First-principles data

1. amorphous SiO2 with 4.1 OH per nm², tetrakis(tert-butoxo)hafnium adsorbed on a full inhibitor layer of trimethoxy(propyl)silane (bound by Si(nPr)(OMe)3 + H* → SiC5H13O2* + CH4O; 2.8 per nm²), less one molecule per cell,, 1.45 nm² cell: transition-state theory on rev-vdW-DF2//r²SCAN+rVV10 (remark: not checked against measurements; crowded by its periodic images; one patch of a glass that a learned potential made; the slab has a lower form; with estimated vibrations) decadic logarithm of the molecular desorption rate constant in s⁻¹ at 150 °C 11.6